At the r²SCAN level, TaMo₇ (space group P4/mmm) shows a density of 11.09 g/cm³, a mean distance to the nearest neighbour of 2.741 Å, a lattice constant a of 4.482 Å, a lattice constant c of 6.355 Å and a mean distance from the Ta site to its 8 nearest neighbours of 2.758 Å.